First-principles data

Task: estimate the r2SCAN result for La3MgAl2 [P-3m1].
Answer: elastic constant (C11) 93.5 GPa, elastic constant (C12) 26.8 GPa, elastic constant (C13) 13.4 GPa, elastic constant (C33) 103 GPa, elastic constant (C44) 23.7 GPa and elastic constant (C14) -14.0 GPa

Q: What does r2SCAN+rVV10 give for CaLa$_2$AlN [P4/mmm]?
A: The elastic constant (C11) is 137 GPa, the elastic constant (C12) is 37.9 GPa, the elastic constant (C13) is 35.6 GPa, the elastic constant (C33) is 111 GPa, the elastic constant (C44) is 46.8 GPa and the elastic constant (C66) is 42.7 GPa.

Task: estimate the r2SCAN result for Sc$_3$Ni$_2$Cu$_2$ [C2/m].
Answer: elastic constant (C46) 6.4 GPa

Task: estimate the r2SCAN result for Fe6CoPt [P4/mmm].
Answer: elastic constant (C11) 341 GPa, elastic constant (C12) 98.3 GPa, elastic constant (C13) 157 GPa, elastic constant (C33) 285 GPa, elastic constant (C44) 120 GPa and elastic constant (C66) 65.3 GPa

Task: estimate the r2SCAN result for LiSm$_2$IrO$_6$ [P2$_1$/c].
Answer: elastic constant (C46) 4.2 GPa

Task: estimate the r2SCAN+rVV10 result for Y$_4$AgTe$_2$Se [P2/m].
Answer: elastic constant (C46) 20.9 GPa

Task: estimate the r2SCAN+rVV10 result for CaAuScTe3 [P21/m].
Answer: elastic constant (C44) 22.4 GPa, elastic constant (C55) 15.8 GPa, elastic constant (C66) 30.9 GPa, elastic constant (C15) -3.6 GPa, elastic constant (C25) 1.2 GPa and elastic constant (C35) 0.0 GPa

Task: estimate the r2SCAN+rVV10 result for Ag2HgGeSe2S2 [C2].
Answer: elastic constant (C46) 0.1 GPa

Task: estimate the r2SCAN result for Mg$_6$Pd$_5$Pt [Cmmm] (remark: elastically unstable).
Answer: elastic constant (C11) 188 GPa, elastic constant (C12) 44.5 GPa, elastic constant (C13) 90.0 GPa, elastic constant (C22) 186 GPa, elastic constant (C23) 90.2 GPa and elastic constant (C33) 154 GPa

Q: What does r2SCAN give for tau-boride Ta$_2$Ni$_{21}$B$_6$?
A: The elastic constant (C11) is 393 GPa, the elastic constant (C12) is 197 GPa and the elastic constant (C44) is 103 GPa.

Q: What does r2SCAN give for RbSm$_2$CuS$_4$ [Cmcm]?
A: The elastic constant (C44) is 25.5 GPa, the elastic constant (C55) is 30.5 GPa and the elastic constant (C66) is 42.2 GPa.

Q: What does r2SCAN give for Ba$_3$Mg$_2$Au$_4$ [C2/m]?
A: The elastic constant (C46) is 0.5 GPa.

Task: estimate the r2SCAN result for Zn$_2$SnS$_4$ [P$\bar{4}$2m].
Answer: elastic constant (C11) 70.5 GPa, elastic constant (C12) 32.1 GPa, elastic constant (C13) 41.9 GPa, elastic constant (C33) 74.9 GPa, elastic constant (C44) 43.8 GPa and elastic constant (C66) 34.5 GPa

Task: estimate the r2SCAN result for Y2Ni2Al [C2/c].
Answer: elastic constant (C44) 30.1 GPa, elastic constant (C55) 41.9 GPa, elastic constant (C66) 41.4 GPa, elastic constant (C15) -7.1 GPa, elastic constant (C25) 5.7 GPa and elastic constant (C35) -5.8 GPa

Q: What does r2SCAN give for Ag4AuF5 [Immm]?
A: The elastic constant (C44) is 4.1 GPa, the elastic constant (C55) is 3.4 GPa and the elastic constant (C66) is 21.6 GPa.

Task: estimate the r2SCAN+U result for CrNbO$_4$ [Pbcn].
Answer: elastic constant (C11) 337 GPa, elastic constant (C12) 182 GPa, elastic constant (C13) 191 GPa, elastic constant (C22) 392 GPa, elastic constant (C23) 166 GPa and elastic constant (C33) 373 GPa

Q: What does r2SCAN give for Y$_5$S$_6$ [C2/m]?
A: The elastic constant (C44) is 65.9 GPa, the elastic constant (C55) is 65.7 GPa, the elastic constant (C66) is 50.3 GPa, the elastic constant (C15) is -22.9 GPa, the elastic constant (C25) is 22.1 GPa and the elastic constant (C35) is -0.5 GPa.

Q: What does r2SCAN+rVV10 give for Ra2Ca2Bi2O [I4/mmm]?
A: The elastic constant (C11) is 72.4 GPa, the elastic constant (C12) is 32.7 GPa, the elastic constant (C13) is 18.6 GPa, the elastic constant (C33) is 67.3 GPa, the elastic constant (C44) is 17.3 GPa and the elastic constant (C66) is 53.1 GPa.

Q: What does r2SCAN give for V$_5$MoAl$_2$ [I4/mmm]?
A: The elastic constant (C11) is 298 GPa, the elastic constant (C12) is 89.1 GPa, the elastic constant (C13) is 98.8 GPa, the elastic constant (C33) is 226 GPa, the elastic constant (C44) is 112 GPa and the elastic constant (C66) is 104 GPa.

Task: estimate the r2SCAN+rVV10 result for In$_2$Se$_5$ [Cc].
Answer: elastic constant (C11) 55.1 GPa, elastic constant (C12) 12.6 GPa, elastic constant (C13) 10.7 GPa, elastic constant (C22) 37.2 GPa, elastic constant (C23) 13.2 GPa and elastic constant (C33) 30.6 GPa

Task: estimate the r2SCAN result for Y$_4$GeAs$_2$Se [P2/m].
Answer: elastic constant (C11) 145 GPa, elastic constant (C12) 40.9 GPa, elastic constant (C13) 48.3 GPa, elastic constant (C22) 137 GPa, elastic constant (C23) 53.0 GPa and elastic constant (C33) 131 GPa

Task: estimate the r2SCAN result for BaNi$_8$As$_4$ [I4/m].
Answer: elastic constant (C11) 208 GPa, elastic constant (C12) 102 GPa, elastic constant (C13) 90.5 GPa, elastic constant (C33) 181 GPa, elastic constant (C44) 62.5 GPa and elastic constant (C66) 46.5 GPa

Task: estimate the r2SCAN result for beta-BeCl$_2$.
Answer: elastic constant (C11) 22.1 GPa, elastic constant (C12) -3.5 GPa, elastic constant (C13) 8.7 GPa, elastic constant (C33) 24.8 GPa, elastic constant (C44) 10.6 GPa and elastic constant (C66) 7.8 GPa

Q: What does r2SCAN give for RhGa2Al [Cmcm]?
A: The elastic constant (C11) is 106 GPa, the elastic constant (C12) is 110 GPa, the elastic constant (C13) is 98.7 GPa, the elastic constant (C22) is 287 GPa, the elastic constant (C23) is 92.1 GPa and the elastic constant (C33) is 198 GPa.

Task: estimate the r2SCAN result for MnCoGe$_4$ [I4/m].
Answer: elastic constant (C11) 222 GPa, elastic constant (C12) 28.4 GPa, elastic constant (C13) 50.8 GPa, elastic constant (C33) 192 GPa, elastic constant (C44) 38.4 GPa and elastic constant (C66) 75.9 GPa

Q: What does r2SCAN give for Bi$_4$V$_2$O$_{11}$ [P$\bar{1}$]?
A: The elastic constant (C11) is 103 GPa, the elastic constant (C12) is 25.0 GPa, the elastic constant (C13) is 26.9 GPa, the elastic constant (C22) is 114 GPa, the elastic constant (C23) is 37.6 GPa and the elastic constant (C33) is 111 GPa.

Task: estimate the r2SCAN result for L21 Pd$_2$HfGa.
Answer: elastic constant (C11) 178 GPa, elastic constant (C12) 165 GPa and elastic constant (C44) 23.4 GPa

Task: estimate the r2SCAN result for MoIn$_4$ [Im$\bar{3}$m].
Answer: elastic constant (C11) 137 GPa, elastic constant (C12) 48.0 GPa and elastic constant (C44) 58.9 GPa

Q: What does r2SCAN+rVV10 give for CrO$_3$ [P2$_1$/c]?
A: The elastic constant (C44) is 6.4 GPa, the elastic constant (C55) is 9.3 GPa, the elastic constant (C66) is 7.0 GPa, the elastic constant (C15) is -1.2 GPa, the elastic constant (C25) is -2.0 GPa and the elastic constant (C35) is 2.5 GPa.

Q: What does r2SCAN give for FeNiPt4 [Cmmm]?
A: The elastic constant (C44) is 110 GPa, the elastic constant (C55) is 147 GPa and the elastic constant (C66) is 109 GPa.

Task: estimate the r2SCAN+rVV10 result for CsThS$_2$F [P2$_1$/m].
Answer: elastic constant (C46) 2.6 GPa

Task: estimate the r2SCAN+rVV10 result for CuP$_4$S$_3$I [Cmce].
Answer: elastic constant (C44) 9.1 GPa, elastic constant (C55) 11.9 GPa and elastic constant (C66) 15.5 GPa